crystal  case  functional  remark  result
In at the Σ7 (111) twist grain boundary in fcc Cu  one solute atom per 1.16 nm²  r2SCAN  not checked against measurements  segregation energy to the free surface, referenced to a substitutional solute in bulk Cu, most favourable site on either fracture surface (negative favours segregation) -1.25 eV
Ge at the Cu/TiN coincidence phase boundary with (111) planes facing each other and Ti-terminated TiN  one solute atom per 0.66 nm², matched at 4:3 surface cells, rotated by 30°, TiN strained by -2.4% and -2.4%  r2SCAN  not checked against measurements; an idealized interface, with no sites tried inside the TiN; the conductor would break within itself first  fracture-surface segregation energy of a solute in Cu, from a bulk substitutional site to the Cu fracture surface, negative if bound -0.83 eV